Computed values

r2SCAN+D3(BJ) gives YScRhPd in Imm2, no. 44 (remark: doubtful: it includes the strain energy of another functional's geometry) a formation energy referenced to the Fm-3m phases of Sc2RhPd and Y2RhPd of 37.56 meV atom⁻¹.